Calculated properties

DFT (PBEsol) predicts that Sc2FeRuIn2 [Amm2] (+2.4% [100] uniaxial strain) (remark: without LO-TO splitting) has a highest zone-center phonon frequency of 280 cm⁻¹. r2SCAN+D3(BJ) gives TiSeTe [P-3m1] (remark: without LO-TO splitting) a highest zone-center phonon frequency of 302 cm⁻¹.